compound; system; method; remark; ΔE of reaction with adsorbates at infinite separation [eV]
the reaction CH3OH* → CH2OH* + H* on Ir(111) precovered with 1.9 acac per nm²; 1.61 nm² cell, acac: acetylacetonate; r2SCAN+rVV10//rev-vdW-DF2; not checked against measurements; -0.16